{"compound": "Hf-Fe-Rh compound Hf3FeRh2", "space_group": "P4/mmm", "method": "WC", "remark": "doubtful", "magnetic moment [μ_B/atom]": 0.1}